At the r2SCAN+rVV10 level, Cd(0001) on LaAlO3(10−14) (rhombohedral perovskite structure) (remark: this method failed a lab check: a work of adhesion's change between two substrates) shows an interface separation energy of 0.62 J m-2, a work of adhesion Wad (at most 2γ_metal) of 0.62 J m-2 and an equilibrium contact angle of 69 °.
According to r2SCAN+rVV10 with HSE06 band edges, YPtSb(110) deposited on SrN2O6(110) has a valence band lineup (YPtSb measured from SrN2O6) of 5.26 eV and a conduction band lineup (YPtSb measured from SrN2O6) of 0.13 eV.
According to DFT (r2SCAN), Ir2P on Ga2AsSb(001) has an interfacial energy of 0.90 J m-2.
At the DFT (r2SCAN) level, scandium replacing titanium at the interface of C54 TiSi2(311) on Si(111) (0.43 x 10^14 cm^-2) (remark: the contact is strongly strained; an idealized interface; this method failed its lab check) shows a segregation energy referenced to the C54-TiSi2 interior (negative favours the interface) of -0.62 eV.